DFT results

- Al3CuPN5(102) surface (#121): r²SCAN+rVV10 surface energy per unit area 3.47 J/m2
- TiBaN2 (#146): r2SCAN meta-GGA V/N 19.5 A^3/atom
- Zn3Te4 (#15): HSE06 hybrid DFT calculated bandgap 1.81 eV
- magnesium pyrovanadate (Mg2V2O7) (#12): r²SCAN+U bulk modulus B 115 GPa
- Ag23Hg(AsO4)7(SO4) (P1), no spin: HSE06 hybrid DFT V/N 15.1 A^3/atom
- corundum-type Mg4Ta2O9 (P-3c1): DD-RSH-CAM calculated Eg (DD-RSH-CAM) 7.67 eV
- Cu4NiGe(101) surface (#129): r2SCAN meta-GGA vacuum work function 4.72 eV
- Sn5Pd6Sb (#31): r2SCAN meta-GGA V/N 19.7 A^3/atom